{"compound": "3C-SiC", "space_group": "F-43m", "system": "P on Si's site, charge +1, no free-carrier scattering, 1e20 defects/cm³", "method": "HSE06 (partly with r2SCAN force constants) + T-matrix and Boltzmann transport", "remark": "the same calculation in r2SCAN missed its lab check on dopants that give free carriers; the defect's scattering is probably a little low", "lattice thermal conductivity at 300 K (with only the defect's force-constant change) [W/(m K)]": 505}
{"compound": "ZnInGaO4", "space_group": "R3m", "system": "As on Zn's site, ordered model, charge +3, no free-carrier scattering, 1e20 defects/cm³, averaged over directions", "method": "PBEsol (partly with r2SCAN force constants) + T-matrix and Boltzmann transport", "remark": "the same calculation in r2SCAN missed its lab check on dopants that give free carriers; the defect's scattering is probably a little low; the real, disordered material conducts heat much less well", "lattice thermal conductivity at 300 K (with only the defect's force-constant change) [W/(m K)]": 16.6}